TaAl3 (space group I4/mmm), D022 structure, under a constant hydrostatic tension of 2 GPa, in tension along [100], other stresses relaxed, stress and strain counted from the hydrostatic state / DFT-r2SCAN / distance between the Ta-Al neighbours that the load stretches most (at 12.5% tensile strain) 3.050 Å